r2SCAN run on calcium selenogallate (CaGa₂Se₄) (P-42m) finished: enthalpy of formation = -1.06 eV per atom
r2SCAN run on Pb₂Sn₂HgTe₅ (Cm) finished: enthalpy of formation = -0.33 eV per atom
r2SCAN run on Cu₂MgIn₂Se₅ (Cm) finished: enthalpy of formation = -0.72 eV per atom
r2SCAN+rVV10 run on Ba₂HFCl₂ (P-4m2) finished: enthalpy of formation = -2.81 eV per atom
r2SCAN+rVV10 run on Pb₂SnSeTe₂ (Imm2) finished: enthalpy of formation = -0.47 eV per atom
LDA+SOC run on WMo₂VC₄ (Pmm2) (remark: doubtful: it includes the strain energy of another functional's geometry) finished: enthalpy of formation = -0.19 eV per atom
PBEsol run on VGeSi (I4mm) finished: enthalpy of formation = -0.35 eV per atom
PET-OMat-S (machine-learned potential) run on NiCu₇ (Fm-3m) finished: enthalpy of formation = 0.00 eV per atom